Simulation summary

Q: What does DFT (PBEsol) give for a (10-10) slab of Hf6Sn2Ge (P-62m, hexagonal) (19.6-Å-thick slab)?
A: The computed E_g is 0.00 eV.

Task: estimate the hybrid DFT (HSE06) result for a (100) slab of thallium gallium diselenide (I4/mcm, tetragonal) (11.9-Å-thick slab).
Answer: computed E_g 1.30 eV
Measurements on bulk TlGaSe2 (C2/c) find a band gap of 1.93 eV (indirect).

Q: What does hybrid DFT (HSE06) give for RbK7H2Cl2Br4 (Cm, monoclinic)?
A: The computed E_g is 4.77 eV.

Task: estimate the hybrid DFT (HSE06) result for a (10-11) slab of TaNiSi (R-3m, rhombohedral) (13.2-Å-thick slab).
Answer: computed E_g 0.00 eV

Q: What does HSE12s give for a (100) slab of Ga4Al2AsSb5 (C2, monoclinic) (19.2-Å-thick slab)?
A: The computed E_g is 1.09 eV.

Q: What does HISS+SOC give for a (100) slab of LiBaGaP2 (C2/m, monoclinic) (10.8-Å-thick slab)?
A: The computed E_g is 1.47 eV.

Task: estimate the HSEsol result for a (001) slab of RbO4I (I4_1/a, tetragonal) (9.7-Å-thick slab).
Answer: computed E_g 4.79 eV

Q: What does HSE12s give for the (110) surface of Nb8Ir (I4/mmm) (20.5 Å film)?
A: The computed E_g is 0.00 eV.